DFT results

According to GGA-PBEsol, orthorhombic La2GaTe in Cmcm (remark: without LO-TO splitting) has a top zone-centre optical mode of 161 cm-1.

According to GGA-PBEsol, Cr10FeCo in I4/mmm has a net magnetization of 0.35 μB/atom.

According to r²SCAN, hexagonal TaFeSb in P63mc has an enthalpy of formation of 0.09 eV atom⁻¹.

At the GW (G0W0 from r2SCAN) level, rhombohedral InGaAl5Sb7 in R3m shows a calculated band gap of 1.19 eV.